Computed values

Calculations on interstitial Ag in Si (minimum-energy configuration at every charge state) with DFT (r2SCAN) yield an isotropic principal value of the elastic dipole (positive if it expands the crystal) (charge +1, Fermi level at the valence band top) of 8.6 eV.